Compound, Symmetry, Case, Theory, Result
KAu4In2, I4/mcm, -, r²SCAN, interband ε_2 at 0.5 eV 98; interband ε_2 at 0.75 eV 37; interband ε_2 at 1 eV 25; interband ε_2 at 1.25 eV 15; interband ε_2 at 1.5 eV 12; interband ε_2 at 2 eV 13
pyrite-type MgSe2, -, -, r²SCAN shifted to the HSE06 gap, lowest photon energy with direct absorption coefficient α_dir ≥ 10 μm⁻¹ 3.18 eV; optical absorption coefficient for vertical transitions at a wavelength of 589 nm 0.00 per μm; limiting efficiency of a 0.5-micrometre-thick solar cell based on the direct absorption spectrum 3.4 %
Sr2MnRh4As3, P-4m2, -, r²SCAN, modulus of rigidity 46.7 GPa; Young's modulus 124 GPa; Poisson's ratio 0.33; mass density 7.78 g/cm3; bulk modulus under hydrostatic loading 120 GPa; A^U 0.28
RbLiGa2Cl8, R-3, -, r²SCAN+rVV10, calculated band gap 5.20 eV
lanthanum yttrium sulfide, P21/m, -, r²SCAN, energy separation ΔE to the next valence band 0.08 eV
Sr2PtAu3In4, P-4m2, -, r²SCAN, ħω_p 4.86 eV; root-mean-square Fermi velocity 6.92 ×10⁵ m/s; resistivity–mean free path product (ρλ) 15.5 ×10⁻¹⁶ Ω m²; minimum plasma energy ħω_p 3.49 eV; highest plasma frequency ω_p in any direction 5.41 eV; figure of merit ρλ along the optimal transport axis 12.3 ×10⁻¹⁶ Ω m²
Ni5AlTe2, I4/mmm, -, r²SCAN+rVV10, interband ε_2 at 3 eV 7.1; interband ε_2 at 5 eV 5.7
Cu5Sn, Cmmm, -, r²SCAN, DOS(E_F) 0.27 per eV per atom
ZrZnIn, Amm2, -, r²SCAN, "resistivity × MFP, worst axis 27.5 ×10⁻¹⁶ Ω m²"
Ti2Pt9Zn, P4/mmm, -, r²SCAN, volume per atom 14.9 Å³/atom
Zn2Sn2As3P, C2, 119Sn Mössbauer spectrum, r²SCAN+rVV10, Sn isomer shift relative to CaSnO3 or SnO2 1.75 mm/s; tin quadrupole splitting Δ 0.07 mm/s; EFG tensor eigenvalue V_zz for Sn -0.86 ×10²¹ V/m²; EFG asymmetry parameter η at the Sn site 0.10
LaPdScSe3, P21/m, -, r²SCAN, DOS(E_F) 0.035 per eV per atom
Zr9Re4B, P63/mmc, -, r²SCAN, formation energy from the elements -0.31 eV atom⁻¹
Rb2SnBr2Cl4, I4/mmm, -, r²SCAN+rVV10, average atomic basin volume of rubidium from Bader analysis 28.1 Å³; average atomic basin volume of tin from Bader analysis 12.9 Å³; average atomic basin volume of bromine from Bader analysis 35.9 Å³; average atomic basin volume of chlorine from Bader analysis 31.5 Å³
C28H14I2N4S12, P-1, -, r²SCAN+rVV10, DOS(E_F) 0.12 per eV per atom
FrTcO4, I41/amd, -, HSE06, calculated band gap 5.02 eV
Tl2VBr5Cl, I4mm, -, r²SCAN + SOC, V orbital moment for magnetization along the c axis 0.036 μ_B; V orbital moment for magnetization along [110] -0.046 μ_B
rubidium iodate, Pmn21, -, r²SCAN shifted to the HSE06 gap, "refractive index n along [100] at λ = 589 nm 1.99; n (E ∥ b, λ = 589 nm) 1.93; refractive index at 589 nm for light polarized along c 1.86"
Ba2Ru3O10, C2/m, -, HSE06, calculated E_g^dir 0.40 eV
Ca3Al, Cmcm, -, r²SCAN, volume per atom 34.9 Å³/atom
Lu6Ni2Ga, Immm, -, r²SCAN, "resistivity × MFP, worst axis 44.6 ×10⁻¹⁶ Ω m²"
Hf2C, Pnma, -, r²SCAN, average atomic basin volume of hafnium from Bader analysis 17.3 Å³; average atomic basin volume of carbon from Bader analysis 14.7 Å³
K6FeS4, P63mc, -, r²SCAN+rVV10, average atomic basin volume of potassium from Bader analysis 22.1 Å³; average atomic basin volume of iron from Bader analysis 13.6 Å³; average atomic basin volume of sulfur from Bader analysis 38.8 Å³
Y4RuIn2, C2/m, -, r²SCAN, Y–Ru nearest-neighbor distance 2.70 Å; In–In nearest-neighbor distance 3.02 Å